ZnTe [P6_3/mmc, #194], unrelaxed symmetry: Cmcm by DFT-PBEsol => total-energy difference E − E_P63/mmc -0.65 meV/atom